popovite (Cu5O2(AsO4)2)
functional: r²SCAN+DMFT at 600 K, paramagnetic
maximum instantaneous local moment along a single axis (DMFT): 0.94 μ_B
max. long-lived local moment mz (DMFT, PM phase): 0.88 μ_B

NaZn2GaSe4 (I-42m, no. 121)
functional: r²SCAN+rVV10
atomic volume: 24.3 A^3/atom